With r2SCAN, we obtain for the (001) surface of titanium nitride (Ti₅N₄) [I4/m] a surface formation energy of 1.57 J/m².